First-principles data

Crystal  Space group  Case  Functional  Hole effective mass (harmonic mean over directions) [mₑ]  Strain energy per atom [meV per atom]  Average of the two in-plane principal stresses (tension taken as positive) [GPa]
CdMgO3Zn  #156  (11-20) biaxial strain, ε = +1%  r²SCAN  1.109  1.882  2.911